First-principles data

Formula, Space group, System, Method, Electron work function [eV]
LaAuAgGe₂, I4̄m2, "(100) surface, 6.5 Å film", DFT (PBEsol), 4.01